Computed values

## gaseous SiFClBrI, name: bromochlorofluoroiodosilane
binary-encounter-Bethe (BEB) theory on G0W0 levels//ωB97X-D3(BJ) results
remark: not checked against measurements
total ionization cross section at an incident electron energy of 12 eV: 0.565 Å²
total ionization cross section at an incident electron energy of 15 eV: 2.81 Å²
total ionization cross section at an incident electron energy of 20 eV: 6.60 Å²
total ionization cross section at an incident electron energy of 30 eV: 11.6 Å²
total ionization cross section at an incident electron energy of 50 eV: 15.3 Å²
total ionization cross section at an incident electron energy of 70 eV: 15.8 Å²

## gaseous GaBr3(CO), name: tribromo(carbonyl)gallium
binary-encounter-Bethe (BEB) theory on G0W0 levels//ωB97X-D3(BJ) results
remark: not checked against measurements
total ionization cross section at an incident electron energy of 12 eV: 0.795 Å²
total ionization cross section at an incident electron energy of 15 eV: 3.64 Å²
total ionization cross section at an incident electron energy of 20 eV: 7.88 Å²
total ionization cross section at an incident electron energy of 30 eV: 13.3 Å²
total ionization cross section at an incident electron energy of 50 eV: 17.3 Å²
total ionization cross section at an incident electron energy of 70 eV: 17.8 Å²

## gaseous SbO(OH)2, name: dihydroxooxoantimony
binary-encounter-Bethe (BEB) theory on Hartree-Fock orbitals with an ωB97M-V threshold results
remark: not checked against measurements
total ionization cross section at an incident electron energy of 12 eV: 0.138 Å²

## gaseous In(CF3)3, name: tris(trifluoromethyl)indium
binary-encounter-Bethe (BEB) theory on G0W0 levels//ωB97X-D3(BJ) results
remark: not checked against measurements
total ionization cross section at an incident electron energy of 12 eV: 0.0636 Å²
total ionization cross section at an incident electron energy of 15 eV: 0.447 Å²
total ionization cross section at an incident electron energy of 20 eV: 2.39 Å²
total ionization cross section at an incident electron energy of 30 eV: 7.75 Å²
total ionization cross section at an incident electron energy of 50 eV: 14.2 Å²
total ionization cross section at an incident electron energy of 70 eV: 17.0 Å²